DFT results

bcc W Σ3(110) twist GB with B solute, interstitial, 2.35 solute atoms per nm²
functional: PBEsol with spin–orbit coupling + Landauer transport
remark: the same calculation in r2SCAN missed its lab check on pure metals' clean boundaries; the functionals differ widely on the added resistance; may not be converged
impurity-induced excess boundary resistance (resistance × area): -0.14 fΩ m²
specific resistance: 1.50 fΩ m²
electron reflection coefficient R (mean): 52.9 %
Landauer conductance per unit area: 0.3531 ×10¹⁵ S/m²

Ru at the Σ5 (310)[001] symmetric tilt grain boundary in fcc Ir, substituting for Ir, 4.28 solute atoms per nm²
functional: LAK + Landauer transport
remark: the same calculation in r2SCAN missed its lab check on pure metals' clean boundaries; may not be converged
impurity-induced excess boundary resistance (resistance × area): 0.047 fΩ m²
specific resistance: 0.867 fΩ m²
electron reflection coefficient R (mean): 63.6 %
Landauer conductance per unit area: 0.7338 ×10¹⁵ S/m²